crystal, system, functional, remark, mean bond length of O bound to 2 cations (at the face with the lower vacuum level) [Å], mean Bader charge of O bound to 2 cations (at the face with the lower vacuum level) [e]
"t-Hf0.5Zr0.5O2 (101) slab in vacuum (P42/nmc, 5 cation layers)", "indexed with a = 3.6 Å, b = 3.6 Å, c = 5.2 Å, alternating Hf/Zr layers, coverage of 3 HCl per 45 Å² surface cell on each side", r²SCAN+rVV10, not checked against measurements; it may have no barrier to the lower form; sensitive to the arrangement of H; only metastable, 2.00, -1.31